With rev-vdW-DF2, we obtain for the reaction Mo(NH2)Cp2* → MoCp2* + NH2* on Mo/N-terminated β-Mo2N(001) (remark: this method puts whole depositions too far uphill) a reaction energy with each species adsorbed separately of -0.27 eV.
With r2SCAN, we obtain for Mo3Te4 in R-3 (r2SCAN structure) a specific Sharvin conductance, (0001) plane of 0.0520 ×10¹⁵ S/m², a specific Sharvin conductance, (10-10) plane of 0.0796 ×10¹⁵ S/m², a specific Sharvin conductance, (11-20) plane of 0.0784 ×10¹⁵ S/m² and a specific Sharvin conductance, (10-11) plane of 0.0682 ×10¹⁵ S/m².